Computed values

Formula & Symmetry & Method & Calculated E$_g$ [eV] \\
\hline
PbSrSe$_2$ & Fd$\bar{3}$m & HSEsol & 2.5 \\
SnLiSi$_3$P$_4$ & C2/m & DFT-HSE06 & 1.1 \\
Hf$_{11}$PdO$_{24}$ & P1 & DFT-HSE06 & 3.3 \\
W$_2$TiB$_4$ & Immm & DFT-r2SCAN & 0.0 \\